DFT results

compound	space group	case	functional	remark	result
CoAg3Zn4	P4/mmm	-	r2SCAN	-	lattice constant a 2.863 Å; lattice constant c 14.14 Å; density 9.225 g/cm³; mean distance to the nearest neighbour 2.651 Å; shortest distance between two atoms 2.451 Å
SrAgZnSi2	I-4m2	-	r2SCAN	-	lattice constant a 4.318 Å; lattice constant c 10.49 Å; density 5.382 g/cm³; mean distance to the nearest neighbour 2.640 Å; shortest distance between two atoms 2.367 Å
MgZr2As2	P4/mbm	Ti substituting for Zr, 1 in 12	r2SCAN	-	lattice constant a 7.323 Å; lattice constant c 3.592 Å; mean distance from the doped site to its 13 nearest neighbours 3.071 Å; change in volume per atom -0.951 %
RhCoHgAl	F-43m	-	PBEsol	-	lattice constant a 6.112 Å; density 11.33 g/cm³; mean distance to the nearest neighbour 2.647 Å; mean distance from Al to its 8 nearest neighbours 2.647 Å
MgZr3Pd12	P4/mmm	-	r2SCAN	-	lattice constant a 3.990 Å; lattice constant c 15.90 Å
TaTi2O6	P-31m	-	r2SCAN	-	lattice constant a 4.981 Å; lattice constant c 4.457 Å; density 6.462 g/cm³; mean distance to the nearest neighbour 1.991 Å; shortest distance between two atoms 1.990 Å
SnGe3O8	Pmmm	substitutional Si impurity at the Ge site (site 3 of 3), 1 in 9	r2SCAN	-	lattice constant a 2.941 Å; lattice constant b 6.320 Å; lattice constant c 6.386 Å; mean distance from the doped site to its 6 nearest neighbours 1.823 Å; change in volume per atom -1.346 %
Sr3CaRu2O9	P21/c	Ba substituting for Sr (site 3 of 3), 1 in 12	r2SCAN	not the ground state	lattice constant a 14.09 Å; lattice constant b 5.718 Å; lattice constant c 9.890 Å; mean distance from the doped site to its 8 nearest neighbours 2.795 Å; change in volume per atom 0.590 %
L12 Fe3Ga	-	substitutional Zn impurity at the Fe site, 1 in 24	PBEsol	-	lattice constant a 3.603 Å; mean distance from the doped site to its 12 nearest neighbours 2.572 Å; change in volume per atom 0.405 %
Cs2SnCl3Br	I4mm	-	HSE06	-	lattice constant a 5.586 Å; lattice constant c 17.91 Å; density 3.392 g/cm³; mean distance to the nearest neighbour 3.032 Å; shortest distance between two atoms 2.743 Å
ZrAuGaSn	Pmmm	-	r2SCAN	-	lattice constant a 4.057 Å; lattice constant b 4.242 Å; lattice constant c 4.483 Å
NaAgCl6	P-1	Br substituting for Cl (3-fold site), 1 in 24	r2SCAN+D3(BJ)	-	lattice constant a 4.047 Å; lattice constant b 6.739 Å; lattice constant c 8.465 Å; mean distance from the doped site to its nearest neighbour 2.455 Å; change in volume per atom 1.305 %